Computed values

missing O atom at the (010) 180° domain wall of ferroelectric orthorhombic HfO₂ (space group Pca2₁), with the tetragonal pattern kept and the polar layers in register, at -2% biaxial strain across the polar axis, charge 0, defect at (0.25, 0.75, 0.25) of the non-polar parent's cell, 3-fold O site, one defect per 52 Å² of wall, wall moving with oxygen staying in its cation tetrahedron by LDA on r2SCAN+rVV10 geometries (remark: not checked against measurements) => largest overall uphill energy for the domain wall to get past the defect, easier of the two directions 0.126 eV, maximum cumulative energy rise as the domain wall passes the defect, harder direction 0.126 eV
reaction 5 MoH2Cp2(g) + 3 SiH4(g) → Mo5Si3(s) + 10 CpH(g) + 6 H2(g) by CCSD(T) with measured sublimation enthalpies and rev-vdW-DF2's formation energy of the solid => reaction enthalpy at 298 K -4.19 eV